{"formula": "initially clean Cu(111) with 1.5 I atoms added per nm²", "case": "recoil ejection of I from the surface, kick along the outward normal to the I atom, which has 3 I-Cu bonds to the surface and is outermost, 0.66 nm² cell at 0 K", "xc": "PBEsol on r²SCAN geometries", "remark": "the same calculation in r2SCAN missed its lab check on differences between elements' cohesive energies", "vertical dissociation energy for removing a neutral iodine atom at fixed geometry [eV]": 3.12}
{"formula": "reaction RuCp2* → Ru(cyclo[CCHCHCHCH])(Cp)* + H* on Ru(10-15) precovered with 8.9 NH per nm²", "case": "1.69 nm² cell", "xc": "harmonic transition-state theory on optB88-vdW//rev-vdW-DF2", "remark": "the same calculation in rev-vdW-DF2 missed its lab check on clean surfaces' barriers; any barrier to entering the layer is left out; may be too fast, as any rise to the separated fragments isn't counted", "log10(sr) at 300 °C, with sr the reactive sticking coefficient without blocking by the layer": -0.8}
{"formula": "RuCl2(CO)3* + AlH3* → RuCl(CO)3* + AlH3Cl* on RuAl(110) (Al/Ru termination)", "xc": "RPBE//rev-vdW-DF2", "remark": "a much lower path may exist; the path's real top is probably higher; only an estimate, as no saddle converged", "barrier height from the separately adsorbed reactants [eV]": 2.26}
{"formula": "gas-phase dissociative ionization e⁻ + SeMe(SMe) → SeMe + SMe⁺ (rearranged) + 2 e⁻", "xc": "B2GP-PLYP-D3(BJ)//ωB97X-D3(BJ)", "remark": "not checked against measurements", "minimum energy thermochemically required for the reaction at 0 K [eV]": 10.24}